Calculations on TiAgZnIn(110) (P4mm) (film 6.3 angstroms in thickness) with HSE06 yield a near-Fermi-level density of states (DOS, window half-width ≈ 0.2 eV) of 0.615 states/eV per atom. Calculations on Ti3Ta(100) (Imm2) (film 8.4 angstroms in thickness) with HSE06 yield a near-Fermi-level density of states (DOS, window half-width ≈ 0.2 eV) of 0.724 states/eV per atom.